r2SCAN with semicore states run on low-density a-InGaZnO₄ (ρ = 4.75 g/cm³), O atom (bonded to 2 In and 1 Ga at 1.85 to 2.30 Å), defect-free quenched configuration #3 (remark: such values missed their lab check; a learned potential made the glass) finished: ¹⁷O C_Q = 4.83 MHz